First-principles data

| Formula | Case | Functional | Remark | Result |
|---|---|---|---|---|
| elementary step Al(CH₂CHCH₂)Cl₂* → AlCl₂* + CH₂CHCH₂* on RhAl(110) with mixed Al/Rh termination | - | RPBE//rev-vdW-DF2 | - | activation energy (Ea) relative to the adsorbed reactant state 0.36 eV; apparent activation energy relative to the gas-phase reactant -0.73 eV |
| loss of one I atom from adsorbed SiF₂I₂ to the surface, forming SiF₂I* and I*, on Si-terminated TiSi₂ (C54) (111) | - | rev-vdW-DF2 | this method missed its lab check | activation energy (Ea) relative to the adsorbed reactant state 0.16 eV; apparent activation energy relative to the gas-phase reactant -0.30 eV |
| the reaction CH3C(C)C(CH)(CH3)O* → CH3C(C)C(C)(CH3)O* + H* on Ru(0001) | - | rev-vdW-DF2 | this method missed its lab check | activation energy (Ea) relative to the adsorbed reactant state 0.27 eV |
| SiH₂SiH₂* dissociation to 2 SiH₂* on the Si termination of NbSi₂(101̄2) | - | r²SCAN+rVV10//rev-vdW-DF2 | the same calculation in rev-vdW-DF2 missed its lab check; an adsorbate has partly split | activation energy (Ea) relative to the adsorbed reactant state 0.29 eV |
| the reaction SiH3CH3* → CH3* + SiH3* on Ru/Si-terminated CsCl-type RuSi(110) | - | r²SCAN+rVV10//rev-vdW-DF2 | the same calculation in rev-vdW-DF2 missed its lab check; it probably has a faster way to split | activation energy (Ea) relative to the adsorbed reactant state 1.45 eV; apparent activation energy relative to the gas-phase reactant -0.41 eV |
| *NH₃ → *NH₂ + *H on C₆H₆*-precovered Mo(110), 1.7 C₆H₆* nm⁻² | 1.75 nm² cell | rev-vdW-DF2 | this method missed its lab check on clean surfaces' barriers | activation energy (Ea) relative to the adsorbed reactant state 0.65 eV; reverse barrier height, Eb,rev, from products at infinite separation on the surface 1.67 eV |
| dissociation step HCp(ad) → Cp(ad) + H(ad) on the Al/Sc termination of Al₃Sc(111) | - | rev-vdW-DF2 | this method missed its lab check | activation energy (Ea) relative to the adsorbed reactant state 0.33 eV; apparent activation energy relative to the gas-phase reactant -0.90 eV |
| dissociation of adsorbed CHCHC to adsorbed CHCC and H on Sc/Si-terminated ScSi(010) (unit cell with c < a < b) | - | r²SCAN+rVV10//rev-vdW-DF2 | the same calculation in rev-vdW-DF2 missed its lab check | activation energy (Ea) relative to the adsorbed reactant state 1.72 eV |